Simulation summary

r²SCAN+rVV10 predicts that bismuth diselenide (space group C2/m) has a ΔHf of -0.3 eV atom⁻¹. r²SCAN+rVV10 predicts that Th4GeTeSe2 (space group P4/mmm) has a magnetic moment of 0.0 Bohr magnetons per atom. r²SCAN+U predicts that KNa2CaFe2(PO4)3 (space group C2/c) has a volumetric mass density of 3.35 g/cm³ and an energy relative to competing phases of 34 meV per atom. HSEsol predicts that Tl2BaHfTe4 (space group I-42m) has a magnetic moment of 0.0 Bohr magnetons per atom. r2SCAN gives KAuAl2Te4 (space group I4_1/acd) a magnetic moment of 0.0 Bohr magnetons per atom. r²SCAN+rVV10 predicts that CuCr2P2N5 (space group Cmc2_1) has a largest site-resolved magnetic moment of 2.61 μB, a μ_0M_s of 0.00 T and an energy advantage of parallel spin alignment over the best alternative arrangement of -130 meV per magnetic atom. Boltzmann equation in PET-OMat, on a structure that the potential relaxed and DFT didn't predicts that Cu3Ta2O8 (space group P-1) (temperature: 300) (remark: without scattering by spins) has an average κL at 300 K (MLIP, BTE) of 5.07 W m-1 K-1, a lattice thermal conductivity (LTC) along the highest-LTC direction, MLFF-based BTE, 300 K of 6.70 W m-1 K-1, a lowest directional lattice thermal conductivity at 300 K from the Boltzmann transport equation with a machine-learning interatomic potential of 2.58 W m-1 K-1, a MLIP-based Boltzmann-transport lattice thermal conductivity anisotropy (highest/lowest direction) at 300 K of 2.60, a MLIP-BTE average κ_lat at 300 K with no isotope scattering of 5.08 W m-1 K-1 and an a-axis lattice thermal conductivity at 300 K (BTE, machine-learned potential) of 6.00 W m-1 K-1. Boltzmann equation in PET-MAD, on a structure that the potential relaxed and DFT didn't gives AlSnO3 (space group P-31m) (temperature: 300) an average κL at 300 K (MLIP, BTE) of 17.26 W m-1 K-1, a lattice thermal conductivity (LTC) along the highest-LTC direction, MLFF-based BTE, 300 K of 19.37 W m-1 K-1, a lowest directional lattice thermal conductivity at 300 K from the Boltzmann transport equation with a machine-learning interatomic potential of 13.04 W m-1 K-1, a MLIP-based Boltzmann-transport lattice thermal conductivity anisotropy (highest/lowest direction) at 300 K of 1.49, a MLIP-BTE average κ_lat at 300 K with no isotope scattering of 17.55 W m-1 K-1 and a MLIP-predicted mean relative line width of the phonon modes at 300 K from the Peierls-Boltzmann equation of 1.30 %. AMSET without the carriers' screening of phonons (r²SCAN's bands fitted to HSE06's, with spin-orbit coupling) gives tetragonal scheelite bismuth vanadium tetraoxide (temperature: 900, bands: hse06, carriers: electrons, doping: 19) an AMSET electron drift mobility at T = 900 K of 1 cm²/Vs, a second-best-axis μn at 900 K computed with AMSET of 1 cm²/Vs, a relative contribution of polar optical phonons to electron scattering in the pure crystal at 900 K of 99 %, a polar optical phonon scattering rate of electrons in the pure crystal at 900 K of 792.0 per ps, an electron mobility at n = 10¹⁹ cm⁻³ and 900 K (AMSET) of 1 cm²/Vs and an AMSET n-type conductivity at 900 K for n = 10¹⁹ cm⁻³ of 1 S/cm. r²SCAN+rVV10 gives BPH4 (space group P31) a computed bandgap of 5.6 eV. the Bethe-Salpeter equation (on r²SCAN's bands, from G0W0's gap), with any spin-orbit correction predicts that Na2MgNb4O8 (space group P2/m) has a spin-orbit-corrected transition energy of the lowest dipole-allowed exciton of 2.24 eV. HSE06 predicts that K2MgV2O7 (space group P-42_1m) (temperature: 300) has a phonon thermal conductivity along c at 300 K from Boltzmann transport calculations with the HSE06 hybrid functional of 0.58 W m-1 K-1.